Calculated properties

[r2SCAN] SnCs4O4 (space group #218): calculated density = 5.24 g/cm3, energy above the convex hull of competing phases = 31 meV per atom, energy of cohesion = 3.52 eV/atom
[r2SCAN] TiMgSb2O8(100) slab (space group #65): surface energy per unit area = 0.65 J/m2
[r2SCAN] D022 Al3Ta (space group #139): ΔE_f = -0.37 eV/atom; vs experiment: formation enthalpy -26.1 kcal/mol (298 K)
[HSE06] AlGe2P (space group #160): computed minimum direct energy gap = 1.53 eV
[full matrix elements in PBEsol, on HSE06's bands] marcasite-type OsAs2, carriers: electrons: mobility of electrons from a full-matrix-element calculation = 84 cm2/V·s
[Meep, on r2SCAN with the gap of HSE06] Ti2NiO5 (space group #63): ER of the wire-grid polarizer (WGP) at 193 nm = 36.2 dB, pass-axis transmittance of the wire grid at 193 nm = 22 %
[r2SCAN] ReAlSi (space group I4mm), temperature: 300: r2SCAN-BTE phonon thermal conductivity at room temperature, maximised over all directions = 24.62 W m⁻¹ K⁻¹, mean κ_lat at room temperature with no phonon–isotope scattering (r2SCAN phonon BTE) = 24.35 W m⁻¹ K⁻¹, four-phonon scattering fraction for heat-carrying modes at room temperature from the Boltzmann transport equation with r2SCAN = 2.2 %, phonon MFP at 50% of cumulative κ_L at room temperature from the Boltzmann transport equation with r2SCAN = 68.4 nm, κ_lat along the a axis at room temperature from the phonon Boltzmann equation in r2SCAN = 24.62 W m⁻¹ K⁻¹, b-axis lattice thermal conductivity at room temperature from the Boltzmann transport equation with r2SCAN = 24.62 W m⁻¹ K⁻¹
[r2SCAN+D4] CuLiS (space group #166): ΔE_f = -0.72 eV/atom
[HSE06 with spin-orbit coupling where it matters, at 300 K] Cr3CaO4 (space group #223), carriers: holes (remark: without spin-orbit coupling): HSE06 hole DOS mass = 9.09 mₑ
[strained cells' stresses (r2SCAN)] MoLiO2 (space group #2): longitudinal modulus used as AMSET input = 299 GPa
[r2SCAN] Tc6IrSi (space group P-6m2): calculated density = 12.04 g/cm3, energy above the convex hull of competing phases = 84 meV per atom, energy of cohesion = 6.37 eV/atom, density of states at the Fermi level = 0.75 per eV per atom
[r2SCAN] PdFe(001) slab (space group #123): surface energy per unit area = 1.53 J/m2
[r2SCAN+rVV10] Al7Sb9 (space group P3m1), no spin: volume = 29.4 Å^3/atom
[r2SCAN] V2Al3Y3O12 (space group #230): ΔE_f = -3.41 eV/atom
[Eliashberg theory (on r2SCAN's linear response, with PBEsol's spin-orbit correction)] η-Sn4Au (space group #68): electronic heat capacity coefficient calculated with r2SCAN, after any correction for spin-orbit interaction = 9.05 mJ/(mol K²), anisotropic Migdal–Eliashberg critical temperature T_c (r²SCAN, SOC-corrected where applicable) = 3.0 K, EPC constant λ (r2SCAN, SOC-corrected where applicable) = 0.80, superconducting critical temperature T_c (isotropic Migdal–Eliashberg, r2SCAN, with any spin–orbit coupling correction) = 2.9 K, relative spread of the superconducting gap over the Fermi surface (r2SCAN, with any SOC correction) = 24 %, London magnetic penetration depth of the defect-free crystal (r2SCAN plus any SOC correction) = 52 nm
[the Bethe-Salpeter equation for an X-ray absorption spectrum (on r2SCAN's bands)] Al3MgNOF12 (space group #1) (remark: at one of O's 3 sites): σ_abs at the first O K-edge XAS peak (BSE) = 9.09 Mb